* antimonselite (antimony(III) selenide), conduction electrons: PBEsol on HSE06 bands + SOC (remark: Along at least one direction, the mobility isn't converged) drift mobility at 300 K 63 cm²/(V s), weighted mobility at 300 K 53 cm²/(V s), diffusion coefficient at 300 K 1.6 cm²/s, momentum relaxation time at 300 K 13 fs, conductivity mass at 300 K 0.37 m_e, density of states mass of all valleys at 300 K 0.89 m_e
* beta-gallia, conduction electrons: PBEsol on HSE06 bands (remark: The power factor isn't converged with the carriers' mesh of wavevectors) drift mobility at 300 K 280 cm²/(V s), weighted mobility at 300 K 40 cm²/(V s), diffusion coefficient at 300 K 7.2 cm²/s, momentum relaxation time at 300 K 45 fs, acoustic branches share of resistance to nearest 5 percent 0.00, conductivity mass at 300 K 0.28 m_e